Ir4NiPd4 [Imm2]; r2SCAN; mean distance from Pd to its 12 nearest neighbours 2.721 Å
Ru7Nb6 [R-3m]; HSE06 (remark: doubtful: it includes the strain energy of another functional's geometry); formation energy -0.17 eV per atom
Al2AuPtLa, film with its surfaces parallel to the (100) planes, ≈9-Å-thick layer, indices in the ordered crystal's lattice basis; PBEsol; calculated band gap 0.00 eV
ordered TiS1.5Te0.25Se0.25 [Cm]; mBEEF (remark: doubtful: it includes the strain energy of another functional's geometry); formation energy -1.29 eV per atom